DFT results

HSE06-D3(BJ)//r2SCAN+rVV10 gives the reaction O-W(NtBu)2(NMe2)* + H → O-W(NtBu)2(NMeCH2)* + H2 (hydrogen abstraction by a radical; following O-H* + W(NtBu)2(NMe2)2 → O-W(NtBu)2(NMe2)* + HNMe2; the grafted W is bonded to one O of the surface) on α-cristobalite SiO2(101) slab with 4.9 single Si–OH groups per square nanometer of surface (1.63 nm² cell) (remark: not checked against measurements) a ΔE_rxn (separated reactants → separated products) of -0.46 eV, a reaction energy ΔEr before product desorption, referenced to the separated reactants of -0.53 eV and an E_des of the gas-phase product of 0.07 eV.
optB88-vdW//rev-vdW-DF2 predicts that the dissociation of adsorbed BH3 to adsorbed BH2 and H on Rh(211) with 1.7 preadsorbed acetylacetonate ligands per nm² (1.78 nm² cell, acac: acetylacetonate) (remark: not checked against measurements; an adsorbed state may be short-lived) has a ΔEr (each adsorbed species calculated separately) of -0.32 eV.
optB88-vdW//rev-vdW-DF2 predicts that the reaction cyclo[CH2CH2CH2CH2CHCH]* → cyclo[CH2CH2CH2CHCHCH]* + H* on Ir(100) (remark: not checked against measurements) has a ΔEr (each adsorbed species calculated separately) of -0.53 eV.
RPBE//r2SCAN+rVV10 gives the reaction F* + SiF3* → SiF4 (ligand's removal by a reducing agent's fragment; following SiF4 → SiF3* + F*; the grafted Si is bonded to two Cu of the surface) on uncovered Cu(111) surface (0.88 nm² cell) (remark: not checked against measurements) a reaction energy to the separated products of -1.56 eV and a pre-desorption reaction energy (to adsorbed products) of 0.10 eV.
optB88-vdW//rev-vdW-DF2 predicts that Ru(CH3CH(CH2)CH3)Cl(CO)3* -> Ru(CH3C(CH2)CH3)Cl(CO)3* + H* on RuAl(110), Al/Ru terminated (remark: this method puts whole depositions too far uphill; a ligand is bound by another atom than usual) has a ΔEr (each adsorbed species calculated separately) of -0.49 eV.
HSE06-D3(BJ)//r2SCAN+rVV10 with a ωB97M-V cluster correction predicts that the etch step (*Ge)Ge(OH)3 + H2O(g) + NH3(g) → *GeH + Ge(OH)4(g) + NH3(g) (H2O breaking the last Ge-Ge back bond, with NH3 as the proton's relay; once the site has reacted with 2 H2O) on H/Ge(110) at a coverage of one H on every top-layer Ge atom (1.36 nm² cell) (remark: not checked against measurements; may include the relief of strain in an etched pit) has a ΔE (separated reactants → separated products) of -0.81 eV, a reaction energy before product desorption (relative to isolated reactants) of -1.41 eV and a product desorption energy (total for both gas molecules) of 0.60 eV.
rev-vdW-DF2 on r2SCAN+rVV10 geometries gives the reaction Al-O + HF → Al-F + H-O of one molecule with one Al-O bond in amorphous-phase LaAlO3 (at one 1.77 Å bond picked as typical, with the attacked Al bonded to 4 O, and the leaving O to 1 Al and 3 La at angles of 98°, 101° and 139° to the bond) (remark: the same calculation in r2SCAN+rVV10 missed its lab check on reaction energies; a learned potential made the glass; other bonds change too; the search is unsure in glasses with a metal; the molecule falls apart with no barrier; the attacked bond doesn't fully break; includes a lasting rearrangement of the glass) an energy of the product minus that of the free molecule plus the empty glass of -0.02 eV.
HSE06-D3(BJ)//r2SCAN+rVV10 predicts that the etch step (*N)3Si(NH2) + HF(g) → (*N)3SiF + NH3(g) (HF replacing NH2, with a neighbouring group of the surface as the proton's relay) on amorphous Si3N4 substrate covered with NH2 at 4.3 per nm² and NH at 4.3 per nm² (at the Si that starts bonded to N at 1.73, N at 1.73, N at 1.79 and N at 1.79 Å, whose 1.73 Å bond breaks, 1.16 nm² cell) (remark: not checked against measurements; its edge-sharing tetrahedra may be unusually reactive; one patch of a glass that a learned potential made; one site of one small amorphous model; the surface is metastable, as it has a lower form) has a ΔE (separated reactants → separated products) of -0.97 eV, a reaction energy before product desorption (relative to isolated reactants) of -1.29 eV and a desorption energy E_des of the volatile product of 0.32 eV.
optB88-vdW//rev-vdW-DF2 gives the reaction Zr(CH3O)(MeCp)2(CH3)* → Zr(CH3O)(MeCp)2* + CH3* on Al-terminated D023-ZrAl3(110) (remark: this method puts whole depositions too far uphill) a ΔEr (each adsorbed species calculated separately) of -0.71 eV.
rev-vdW-DF2//r2SCAN+rVV10 predicts that the reaction In(CH3)3(g) + H* → In(CH3)2* + CH4(g) (exchange with a surface group; the molecule's C atom bonds to the surface group's H atom, and the rest of the molecule stays on the surface) at a surface In atom on InN(0001) surface with hydrogen adatoms (H on three top atoms in four, 1.30 nm² cell) (remark: not checked against measurements; a carrier lies partly on the slab's underside; other bonds change too; the product isn't quite the equation's) has an energy of the adsorbed products relative to the separated reactants, before desorption of -1.78 eV.
RPBE//rev-vdW-DF2 gives the reaction CoH(PF3)4* + H* → Co(PF3)4* + H2* on Co/Si-terminated CoSi2(110) (remark: this method puts whole depositions too far uphill) a ΔEr (each adsorbed species calculated separately) of 0.90 eV.
r2SCAN+rVV10 predicts that the reaction O-H* + NbCl5 → O-NbCl4* + HCl (first ligand exchange) on hydroxylated monoclinic HfO2(-111), with 2.3 terminal OH and 2.3 bridging OH per nm² (1.31 nm² cell) (remark: not checked against measurements) has a reaction energy ΔE at the best site sampled, with reactants and products at infinite separation of -2.15 eV.
r2SCAN+rVV10//rev-vdW-DF2 predicts that adsorbed MoO(OH)Cl2 splitting into adsorbed MoOCl2 and OH on tetragonal MoSi2(110) with Mo/Si termination (remark: this method puts whole depositions too far uphill) has a ΔEr (each adsorbed species calculated separately) of -0.02 eV.
optB88-vdW//rev-vdW-DF2 predicts that CH3CH2OH(a) → CH3CHOH(a) + H(a) on Ru(0001) precovered with 0.6 p-cymene/nm² (1.59 nm² cell, cymene: p-cymene) (remark: not checked against measurements) has a ΔEr (each adsorbed species calculated separately) of -0.06 eV.
HSE06-D3(BJ)//r2SCAN+rVV10 gives the etch step (*Si)2GeH2 → the surface without it + GeH2(g) (GeH2 leaving; once the site has reacted with 1 H2) on H-terminated Si0.5Ge0.5(100)-(2×1) with one H per dimer atom (at the Ge that starts bonded to H at 1.53, H at 1.54, Si at 2.39 and Si at 2.40 Å, whose 2.40 Å bond breaks, whose 2.39 Å bond breaks, 1.22 nm² cell) (remark: r2SCAN+rVV10 missed its lab check on desorption; one random arrangement of the alloy) a reaction energy to separated products of 4.53 eV.
rev-vdW-DF2 predicts that the reaction Al(CH3)Cl* → Al(CH3)* + Cl* on Al-terminated NiAl(100) (remark: this method puts whole depositions too far uphill) has a ΔEr (each adsorbed species calculated separately) of -0.55 eV.
optB88-vdW//rev-vdW-DF2 predicts that the reaction Cu(cyclo[CH2CH2CHCHCH2CHCHCH])(hfac)* → Cu(hfac)* + cyclo[CH2CH2CHCHCH2CHCHCH]* on Al/Cu-terminated η2-CuAl(001) (axes b < c < a) (hfac: hexafluoroacetylacetonate) (remark: this method puts whole depositions too far uphill; close to its periodic image, so may depend on the cell's size) has a ΔEr (each adsorbed species calculated separately) of -0.20 eV.
rev-vdW-DF2 gives the reaction cyclo[CH(SiI2)CHCHCHCH]* → (Cp)* + SiI2* on Si-terminated Mo5Si3(110) (remark: not checked against measurements) a ΔEr (each adsorbed species calculated separately) of 0.24 eV.
RPBE//r2SCAN+rVV10 predicts that the reaction Ge2H5* + H* → GeH2* + GeH4(g) (elimination from an adsorbed fragment; the group's GeH3 leaves with the other site's H, and its Ge atom bonds to that site) at the two atoms of one dimer (Si-Ge2H5 and Si-H) on otherwise saturated H/Si(001)-(2×1) surface (2.36 nm² cell) (remark: not checked against measurements; other bonds change too) has a reaction energy to the separated products of 1.24 eV, an energy of reaction to the adsorbed products, without desorption of 1.45 eV and an E_des of the gas-phase product of -0.21 eV.
RPBE//rev-vdW-DF2 gives the reaction HCHO* → CH2* + O* on Mo(110) precovered with 1.8 CH2CHCHCH2 per nm² (1.12 nm² cell) (remark: not checked against measurements; the layer has a lower arrangement that the search missed) a ΔEr (each adsorbed species calculated separately) of -1.49 eV.
RPBE//rev-vdW-DF2 gives Langmuir–Hinshelwood reaction of Pt(acac)* with O* to Pt* + CH3C(O)2CHC(CH3)O* on the Pt(111) facet (acac: acetylacetonate) (remark: this method puts whole depositions too far uphill) a ΔEr (each adsorbed species calculated separately) of 1.48 eV.
ωB97M-V//r2SCAN+rVV10 predicts that the reaction O-H* + Si2Cl6 → O-Si(SiCl3)Cl2* + HCl (first ligand exchange; SiCl3 = trichlorosilyl) on hydroxylated anatase TiO2(001) with 4.7 terminal OH/nm² (1.28 nm² cell) (remark: not checked against measurements) has an overall reaction energy at the best site found, separated reactants to separated products of -0.77 eV.
rev-vdW-DF2 gives the reaction Cu(P(CH3)3)(acac)* → Cu(acac)* + P(CH3)3* on Al/Cu-terminated θ-CuAl2(101) (acac: acetylacetonate) (remark: this method puts whole depositions too far uphill) a ΔEr (each adsorbed species calculated separately) of -0.62 eV.
r2SCAN+rVV10//rev-vdW-DF2 predicts that *CH2C → *CHC + *H on the Si/Ti-terminated Ti5Si3(0001) facet (remark: not checked against measurements; run without spin, with rev-vdW-DF2's change with spin added; the program warned about an electronic state; an adsorbed atom has sunk below the surface) has a ΔEr (each adsorbed species calculated separately) of -1.70 eV.
rev-vdW-DF2 predicts that the reaction Ni(acac)2* → Ni(CH3C(O)CHC(CH2)O)(acac)* + H* on Ni/Si-terminated NiSi(010) (axes b < a < c) (acac: acetylacetonate) (remark: this method puts whole depositions too far uphill) has a ΔEr (each adsorbed species calculated separately) of -0.51 eV.
rev-vdW-DF2 on r2SCAN+rVV10 geometries gives the reaction Si-N + HCl → Si-Cl + H-N of one molecule with one Si-N bond in silicon-rich hydrogenated amorphous silicon nitride (SiN:H) with 13% H (modelled as Si52N56H16) (at one 1.76 Å bond picked for a low transition state, with the attacked Si bonded to 3 N and 1 Si, and the leaving N to 3 Si at angles of 106° and 117° to the bond) (remark: the same calculation in r2SCAN+rVV10 missed its lab check on reaction energies; the glass is a bond-switching model; the attacked bond doesn't fully break) an energy of the product minus that of the free molecule plus the empty glass of -0.29 eV.